formula	case	theory	remark	result
KHg2-type Al2Sr	r2SCAN structure, axes a < c < b	r2SCAN+SOC + Boltzmann transport with a constant relaxation time	the same calculation in r2SCAN missed its lab check on Hall coefficients for a constant mean free path; a component's sign depends on the scattering that is assumed; so anisotropic that a polycrystal's value can lie far from the mean	ordinary weak-field Hall coefficient at 295 K (negative if electron-like) (field along a) 6.70 ×10⁻¹⁰ m³/C; ordinary weak-field Hall coefficient at 295 K (negative if electron-like) (field along b) 21.9 ×10⁻¹⁰ m³/C; ordinary weak-field Hall coefficient at 295 K (negative if electron-like) (field along c) 9.17 ×10⁻¹⁰ m³/C; ordinary weak-field Hall coefficient at 295 K (negative if electron-like) (averaged over directions) 12.6 ×10⁻¹⁰ m³/C
CH2ClI → CH2I + Cl (gas phase)	-	r2SCAN-D4//ωB97X-D3(BJ)	not checked against measurements	bond dissociation energy at 0 K 3.20 eV
pristine Cu(111)	reaction [C6H6N]* + HfCp(NMe2)3 → NMe2* + [C6H6N]Hf(C5H5)(NMe2)2 (HfCp(NMe2)3 = (cyclopentadienyl)tris(dimethylamido)hafnium) at a full inhibitor layer of aniline (bound by aniline → C6H6N* + ½ H2; 5.4 per nm²), less one molecule per cell,, 1.48 nm² cell	rev-vdW-DF2//r2SCAN+rVV10	not checked against measurements; a higher saddle may lie on the way; a surface atom is drawn up, over an unknown barrier; an inhibitor lifts off the surface, over an unknown barrier; from a constrained structure, not a true saddle; the true top may be higher	transition-state energy (relative to the separated reactants) 2.26 eV; activation barrier (from the adsorbed state) 2.81 eV
reaction Ru(chd)(CO)2* → Ru(CO)2* + chd* on Al-terminated RuAl(100)	chd: 1,3-cyclohexadiene	harmonic transition-state theory on r2SCAN+rVV10//rev-vdW-DF2	the same calculation in rev-vdW-DF2 missed its lab check on barriers; no saddle was found on the path	log10 of the forward rate constant in s⁻¹ (200 °C) 4.0; log10 of the forward rate constant in s⁻¹ (300 °C) 5.8; log10 of the forward rate constant in s⁻¹ (400 °C) 7.0; log10 of the backward rate constant in s⁻¹ (300 °C, per site at unit coverages) 5.1
reaction NbCp(CO)2* → NbCp(CO)* + CO* on Si-terminated NbSi2(10-12)	-	r2SCAN+rVV10//rev-vdW-DF2	the same calculation in rev-vdW-DF2 missed its lab check; the surface itself rearranges	activation barrier from the adsorbed reactant 0.44 eV
ligand exchange [Hf(OH)4(H2O)2] + HSO3⁻ + H⁺ → [Hf(SO3)(OH)2(H2O)3] + H2O in water	ligand, in any protonation state: sulfite	ωB97M-V/SMD//B3LYP-D4 with 12 explicit outer waters	not checked against measurements, and ωB97M-V/SMD's mean absolute error on binding constants is 1.8 log units	log10 of the equilibrium constant at 25 °C 9.4; standard Gibbs energy of reaction at 25 °C -53.5 kJ/mol
polar orthorhombic Hf0.5Zr0.5O2 (space group 29) with cation-site Ca at 3.12% and compensating O vacancies on 1.56% of the O sublattice	(001) film at +3% biaxial strain, one quasi-random Zr16Hf15CaO63 cell	r2SCAN+rVV10	-	effective coordination number of Ca 5.9; mean bond length of Ca 2.333 Å; effective coordination number of Hf 6.4; mean bond length of Hf 2.138 Å; effective coordination number of Zr 6.4; mean bond length of Zr 2.155 Å
Ir(cyclo-CCHCHCHCH)* → Ir* + cyclo-CCHCHCHCH* on Ir(111)	-	rev-vdW-DF2	this method puts whole depositions too far uphill	reaction energy (each species adsorbed separately) 0.56 eV